Computed values

Ba4SbTe2Cl in I4/mmm, tetragonal was studied in N12, where its hole effective mass (harmonic mean over directions) equals 0.384 m₀. SrLa4Se5 in I4/mmm was studied in PBEsol, where its elastic stiffness coefficient c33 equals 169.1 GPa, its elastic stiffness coefficient c44 equals 17.86 GPa, its Poisson's ratio (Voigt–Reuss–Hill average) equals 0.285, its longitudinal acoustic velocity (polycrystalline average) equals 4.329 km s⁻¹, its polycrystalline transverse sound velocity equals 2.373 km s⁻¹ and its Debye temperature from elastic constants equals 260.7 K.